According to r²SCAN+rVV10, a CsSi2(NH)(NH2)N2(001) slab in P21 has a surface energy of 0.3 J/m².
According to DFT-PBE, Li2La2Ge3 in Cmcm has a magnetic moment of 0.0 μB per atom.
According to VASP (PBE), the Cu epilayer grown at 0.5 monolayers/s on a +2%-strained Cu(100) substrate held at 280 K has a terrace barrier of 0.575 eV, a descent barrier of 0.671 eV, a log10 of the islands per cm² of 13.41, a seed left bare at 1 ML of 26.6 % and an atoms swapped into the seed of 0.0 %.
At the DFT code (r²SCAN) level, a crystal of SnS grown at anion share 1 and a temperature of 700 °C, with potassium doping of 10^20 per cm³ shows a log10 of the holes per cm³ of 20.45, a log10 of the compensating charge per cm³ of 15.95 and a supersaturation of 0.0655 eV.
At the r²SCAN+D4 level, ZrNCl in R-3m shows a density of 4.45 g/cm³ and an energy above competing phases of -189 meV/atom.
According to PBE phonon scattering with HSE06-matched bands in an energy-diffusion equation, 1.7 µm of Ga2AsP, doped to 1e15 cm⁻³ has an electrons' drift velocity at breakdown of 0.611 10⁷ cm/s.
At the DFT-r2SCAN level, Ca2MgH6 in Fm-3m shows a density of 1.89 g/cm³ and a cohesive energy of 2.62 eV/atom.
According to DFT-r2SCAN, BaLa2MgO5 in I4/mcm has a formation energy of -3.3 eV per atom.
At the DFT-PBE level, MgPt7Ag in P312 shows a volume of 16 Å³ per atom.
At the r²SCAN+rVV10 level, BaIn2Te4 in Cccm shows a formation energy of -1.0 eV per atom.
According to DFT-r2SCAN, the (101) surface of CaAu2Si2 in I4/mmm has a work function of 3.3 eV.
At the DFT-r2SCAN level, the (103) surface of LaPt2Sn2 in P4/nmm shows a surface energy of 1.0 J/m².
At the DFT-r2SCAN level, the (110) surface of RaPtP in P213 shows a work function of 1.8 eV.
At the DFT-r2SCAN level, TbNi4Zn in F-43m shows a volume of 13 Å³ per atom.
According to r²SCAN+rVV10, the (111) surface of Ba2SbH in P4/nmm has a surface energy of 0.6 J/m².
According to PET-OMat corrected by r²SCAN, by classical dynamics, NaErCdF6 in P3 (element: Na, temperature: 600, vacancies: 2) has a log ionic conductivity of Na (or its upper limit) at 600 K with 2% of its sites empty of -0.94 log₁₀ of S/cm and an activation energy of Na's diffusion with 2% of its sites empty, in dynamics under a potential corrected by DFT of 0.18 eV.
At the r²SCAN+rVV10 level, a Rb3Cu3Sb2(0001) slab in R-3m (atoms: as cut) shows a semilocal ionisation energy of 2.11 eV and a semilocal electron affinity of 0.65 eV.
At the DFT-r2SCAN level, Sc3MgNi2Ag in P4/nmm shows a density of 5.13 g/cm³, an energy above competing phases of 23 meV/atom, a cohesive energy of 4.04 eV/atom and a states at Fermi level of 0.64 per eV per atom.
At the the study of doping limits (r²SCAN, against HSE06's band edges) level, Cu2ZnO2 in I4/mmm shows a p-type doping limit above the valence-band top of -0.53 eV and a n-type doping limit below the conduction-band bottom of 0.55 eV.
At the DFT-r2SCAN level, Zr8Ir8Ge8O in Cm (nonmagnetic calculation) shows a formation energy of -1.0 eV per atom.
According to DFT-PBE, a La2Os(011) slab in Pnnm (remark: perhaps lowered by a distortion) has a surface energy of 0.8 J/m².
According to DFT-r2SCAN, a ZrGa3(112) slab in I4/mmm has a surface energy of 1.3 J/m².
At the DFT-r2SCAN level, Mg8Pt4B in Fd-3m shows a volume of 18 Å³ per atom.
At the DFT-r2SCAN level, ThTcRuP2 in Pnma shows a magnetic moment of 0.0 μB per atom.
At the DFT-r2SCAN level, RbPd2P2 in I4/mmm shows a density of 5.25 g/cm³, an energy above competing phases of 76 meV/atom, a cohesive energy of 3.65 eV/atom and a states at Fermi level of 0.43 per eV per atom.
At the r²SCAN+rVV10 level, LuOs2Si2 in I4/mmm shows a magnetic moment of 0.0 μB per atom.
According to DFT-r2SCAN, ErZrRu2 in P4/mmm (remark: 4f moments left out) has a magnetic moment of 0.0 μB per atom.
According to DFT-r2SCAN, a tetragonal BaNi2As2(102) slab (nonmagnetic calculation) has a surface energy of 0.7 J/m².
According to DFT-r2SCAN, Rb2GeTeO6 in R3 has a density of 5.01 g/cm³ and a cohesive energy of 4.07 eV/atom.
According to r²SCAN+rVV10, LiTiPtAl in F-43m has a formation energy of -0.9 eV per atom.
According to r²SCAN+rVV10, LaH2 in P63mc has a density of 5.31 g/cm³, a cohesive energy of 3.56 eV/atom and a states at Fermi level of 0.28 per eV per atom. Measurements on LaH2 (fcc, Fm-3m) find a density of 5.14 g/cm³.
At the DFT-r2SCAN level, BeWN2 in P63mc shows a density of 10.35 g/cm³, an energy above competing phases of -94 meV/atom and a cohesive energy of 6.25 eV/atom.